{"formula": "HfO2 (amorphous, 6.7 surface OH per nm²)", "case": "surface O atom (bonded to Hf, and to Si of the adsorbate; 0.2 Å above the adsorbate-free surface's top heavy atom) beside reacted SiBr4 (split into Br3Si (on O) and Br (on Hf)), coverage 0.84 per nm²", "xc": "PBEsol ΔSCF on r2SCAN+rVV10 geometries", "remark": "its lab check passed, but had no case like this; one small patch, and a learned potential made the glass; other products may be lower", "E_B(O 1s) (adsorbate-free surface E_vac = 0, calibrated to one experimental line) [eV]": 535.31, "E_B(O 1s) − E_B(substrate O 1s) [eV]": 0.80}